{"formula": "TlI", "sg": "I4/mmm", "case": "neutral Tl vacancy, under +1% of biaxial strain in the (001) plane, 32-atom cell, I-rich", "xc": "LDA", "remark": "doubtful: it includes the strain energy of another functional's geometry", "formation energy [eV]": 0.2}